First-principles data

Task: estimate the BLYP result for trigonal TiCuAgF8 [P3m1] (remark: doubtful: the cell and its end members may not have kept one structure).
Answer: enthalpy of mixing ΔH_mix from the P-3m1 end members TiAg2F8 and TiCu2F8 15.62 meV per atom

Task: estimate the r²SCAN result for an As-on-O substitution (next to 1 Ge) in hexagonal Bi2Ge3O9 [P63/m] (1 in 18).
Answer: calculated gap between the highest occupied and lowest unoccupied levels 1.273 eV

Q: What does r²SCAN give for orthorhombic Ti2GeSi3 (110) [Pmm2] (4.5 Å film)?
A: The avg. NN distance rNN is 2.472 Å, the film thickness (nucleus to nucleus) is 2.965 Å and the shortest interatomic contact is 2.418 Å.

Task: estimate the HSE12 result for A15 Nb3Al [Pm-3n].
Answer: electronic DOS in a window of about ±0.4 eV centered on the Fermi energy 0.929 states/eV per atom

Q: What does LDA give for monoclinic PtTe5 (100) [P2/m] (5.1 Å film)?
A: The calculated Eg is 0.00 eV.

Q: What does HSE06 give for rhombohedral TaNiSi (10-11) [R-3m] (13.2 Å film)?
A: The electronic DOS in a window of about ±0.2 eV centered on the Fermi energy is 0.501 states/eV per atom.

Q: What does HSE06 give for tetragonal IrCoNi2Al4 [I4mm]?
A: The electronic DOS in a window of about ±0.4 eV centered on the Fermi energy is 0.321 states/eV per atom.

Task: estimate the r²SCAN result for the (100) surface of Sc4AsTe3 [I4/mmm] (8.5 Å film).
Answer: avg. NN distance rNN 2.745 Å, film thickness (nucleus to nucleus) 6.245 Å and shortest interatomic contact 2.554 Å

Q: What does vdW-DF3-opt1 give for orthorhombic Ag2In3Bi (110) [Fmm2] (9.9 Å film) (remark: doubtful: it includes the strain energy of another functional's geometry)?
A: The surface energy is 0.65 J/m².

Q: What does MS2 give for the neutral Cd vacancy in trigonal OsCd2C6N6 [P-31m] (30-atom cell)?
A: The calculated largest Eg near the Fermi energy is 2.648 eV and the calculated gap between the highest occupied and lowest unoccupied levels is 0.000 eV.

Task: estimate the PET-MAD-S 1.6 (machine-learned potential) result for orthorhombic Sr3Hg2Sn2 [Immm] (remark: doubtful: it relaxed to a cell whose proportions differ from the given one's by over 8%).
Answer: cell volume per atom 32.7 Å³/atom

Task: estimate the r²SCAN result for rhombohedral KLaS2 (11-20) [R-3m] (12.7 Å film).
Answer: surface energy 0.73 J/m²

Task: estimate the HSE06 result for triclinic InGa3Al4SbAs7 [P1].
Answer: enthalpy of formation -0.48 eV per atom

Q: What does SOGGA give for tetragonal DyRuAsO (100) [P4/nmm] (4.0 Å film)?
A: The E_vac − EF is 4.32 eV.

Task: estimate the LDA result for monoclinic In2GaAl2As5 [C2/m] (remark: doubtful: it includes the strain energy of another functional's geometry).
Answer: enthalpy of formation -0.14 eV per atom

Q: What does r²SCAN+D3(BJ)-ATM give for hexagonal Sr2Cu3Al6 (10-10) [P-62m] (6.7 Å film)?
A: The surface energy is 1.08 J/m².

Task: estimate the PBEsol result for tetragonal SrZn2GeSi [I4mm].
Answer: electronic DOS in a window of about ±0.4 eV centered on the Fermi energy 0.225 states/eV per atom

Q: What does PBEsol+SOC give for the (0001) surface of Fe3Ni [R-3m] (5.7 Å film)?
A: The E_vac − EF is 4.18 eV.

Task: estimate the BLYP result for the neutral Sb vacancy (site 1 of 4) in monoclinic Ga3Al4P3Sb4 [Cm] (42-atom cell).
Answer: calculated largest Eg near the Fermi energy 0.257 eV and calculated gap between the highest occupied and lowest unoccupied levels 0.000 eV

Task: estimate the r²SCAN result for Zr3SeS [Cmcm].
Answer: enthalpy of formation -1.32 eV per atom

Q: What does r²SCAN give for a neutral Ti-on-Rh antisite in tetragonal TiRh2Si [I4/mmm] (32-atom cell)?
A: The electronic DOS in a window of about ±0.4 eV centered on the Fermi energy is 0.429 states/eV per atom.

Task: estimate the HSE06 result for a neutral Au-on-Ir antisite in tetragonal ScIrAu2 [P4/mmm] (32-atom cell, from the pure elements) (remark: doubtful: it includes the strain energy of another functional's geometry).
Answer: ΔEf 0.56 eV

Q: What does HSE06 give for trigonal Sn2Ge3C (11-20) [P3m1] (7.9 Å film) (remark: doubtful: this k-mesh is coarse for a metal)?
A: The EA is 4.17 eV.

Q: What does PBEsol give for Ru substituting for Ir in TaIr2Cu [I4/mmm] (1 in 16)?
A: The electronic DOS in a window of about ±0.4 eV centered on the Fermi energy is 0.623 states/eV per atom.

Q: What does HSE06 give for monoclinic CsLaTe2 [C2/m]?
A: The calculated Eg is 2.25 eV.

Task: estimate the r²SCAN+SOC result for Ba4AuAg2 [C2/m] (remark: doubtful: it includes the strain energy of another functional's geometry).
Answer: enthalpy of formation -0.37 eV per atom

Q: What does r²SCAN give for a neutral O interstitial in tetragonal Ca4MgAg3 [P4/mmm] (32-atom cell)?
A: The largest displacement of a host atom is 0.528 Å.

Q: What does GLLB-SC give for monoclinic WMoSTe3 [P21/m] (remark: doubtful)?
A: The electron effective mass m* is 0.65 m₀.

Q: What does PBEsol give for a neutral native F interstitial in monoclinic ScMnF5 [C2/c] (28-atom cell, from the pure elements)?
A: The ΔEf is -3.26 eV.

Task: estimate the HISS result for tetragonal V3Ag2 (110) [I4/mmm] (8.5 Å film).
Answer: calculated Eg 0.00 eV

Q: What does r²SCAN give for a neutral Si-on-Ge antisite (site 2 of 5) in Ge5Si4C [Imm2] (50-atom cell) (remark: doubtful: the average over energy may be far from the value at the Fermi level itself, and can even change the other way)?
A: The electronic DOS in a window of about ±0.4 eV centered on the Fermi energy is 0.054 states/eV per atom.

Task: estimate the r²SCAN+D3(BJ) result for TiSnSe2Te2 [P2/m].
Answer: lattice parameter along the a axis 6.407 Å, b-axis lattice constant 3.734 Å, unit-cell parameter c 6.905 Å, density 5.830 g/cm3, avg. NN distance rNN 2.685 Å and conventional-cell β 91.70 deg